Calculated properties

compound; symmetry; method; result
Br8CsGa2Pa; #2; r2SCAN+rVV10; "mean Bader charge (Cs) 0.87 e; mean Bader charge (Ga) 0.65 e; mean Bader charge (Pa) 2.42 e; mean Bader charge (Br) -0.57 e"
scandium sesquitelluride; #43; r2SCAN+rVV10; "mean Bader charge (Sc) 1.67 e; mean Bader charge (Te) -1.11 e"
Cs2O6SrTe2; #166; DFT (r2SCAN); "mean Bader charge (Cs) 0.88 e; mean Bader charge (Sr) 1.65 e; mean Bader charge (Te) 2.14 e; mean Bader charge (O) -1.28 e"
C22H34MnN6O12; #2; r2SCAN+rVV10; "mean Bader charge (N) -1.33 e; mean Bader charge (H) 0.29 e; mean Bader charge (Mn) 1.57 e; mean Bader charge (C) 0.53 e; mean Bader charge (O) -1.26 e"
La6NbO12; R-3; DFT (r2SCAN); "mean Bader charge (La) 2.14 e; mean Bader charge (Nb) 2.87 e; mean Bader charge (O) -1.31 e"
AuGe2IrLa; #129; DFT (r2SCAN); "mean Bader charge (La) 1.65 e; mean Bader charge (Ir) -1.26 e; mean Bader charge (Au) -0.69 e; mean Bader charge (Ge) 0.15 e"
As2SbSr4; #122; r2SCAN+rVV10; "mean Bader charge (Sr) 1.38 e; mean Bader charge (Sb) -1.77 e; mean Bader charge (As) -1.86 e"
Rh3Ta4; #191; DFT (r2SCAN); "mean Bader charge (Ta) 0.76 e; mean Bader charge (Rh) -1.01 e"
AgGeLa3Se7; #173; r2SCAN+rVV10; "mean Bader charge (Ag) 0.15 e; mean Bader charge (La) 1.86 e; mean Bader charge (Ge) 1.04 e; mean Bader charge (Se) -0.97 e"
Mg3Pd4Y; #123; DFT (r2SCAN); "mean Bader charge (Y) 1.66 e; mean Bader charge (Mg) 1.57 e; mean Bader charge (Pd) -1.59 e"
Au2GaGeSr; #129; DFT (r2SCAN); "mean Bader charge (Sr) 1.44 e; mean Bader charge (Au) -0.94 e; mean Bader charge (Ga) 0.37 e; mean Bader charge (Ge) 0.08 e"
IrMoPt2; #25; DFT (r2SCAN); "mean Bader charge (Mo) 1.08 e; mean Bader charge (Ir) -0.36 e; mean Bader charge (Pt) -0.36 e"
Al7Y3Zn4; #12; DFT (r2SCAN); "mean Bader charge (Y) 1.54 e; mean Bader charge (Zn) -1.66 e; mean Bader charge (Al) 0.29 e"
Na2H2P2O7·6H2O; #15; r2SCAN+rVV10; "mean Bader charge (Na) 0.89 e; mean Bader charge (H) 0.63 e; mean Bader charge (P) 3.87 e; mean Bader charge (O) -1.42 e"
AsSe2SiZr2; #115; r2SCAN+rVV10; "mean Bader charge (Zr) 1.75 e; mean Bader charge (Si) -0.35 e; mean Bader charge (As) -0.95 e; mean Bader charge (Se) -1.10 e"
L-antimony(III) oxide fluoride; #62; r2SCAN+rVV10; "mean Bader charge (Sb) 2.06 e; mean Bader charge (O) -1.29 e; mean Bader charge (F) -0.77 e"